formula & space group & case & functional & strain energy per atom [meV atom⁻¹] & applied uniaxial stress (σ > 0 for tension) [GPa] \\
\hline
PdNi$_{2}$ & P-3m1 & ε = +2% along [0001], all other strain components zero & MEAM (force field) & 4.577 & 5.719 \\